Computed values

clean Si(001)-(2×1) with rebonded SB steps, reaction AsH3(g) → AsH2* + H* (dissociative adsorption) at two neighbouring rebonded atoms at a step's foot (bare Si and bare Si), slab model with a 4.73 nm² lateral cell by r2SCAN+rVV10 (remark: a structure isn't fully relaxed; the steps were kept buckled, though a level form with spins is lower in some methods) → difference in zero-point energy between the product and the separated reactants (product minus reactants) 0.07 eV